Computed values

HSE06+D3 predicts that an ultrathin sheet of Zr4S7Se (Cm) (3 layers) has an average nearest-neighbor distance ⟨dNN⟩ of 2.564 Å, a z_max − z_min of the atomic positions of 15.28 Å and an average spacing between neighboring layers of 6.103 Å.